First-principles data

Calculations on the band of the Si-O stretch of O bonded to Hf and Si (mixed with the Hf-O stretch of O bonded to Hf and Si; one mode per cell) at the reacting site after the step O-H* + Hf(OiPr)4 → O-Hf(OiPr)3* + iPrOH on Q³ α-cristobalite SiO2(101) surface (4.9 SiOH nm⁻²) (cell covering 1.6 square nanometres) with rev-vdW-DF2 (remark: such values missed their lab check in r2SCAN+rVV10; the product may have lower forms) yield a harmonic wavenumber of 1030 cm-1.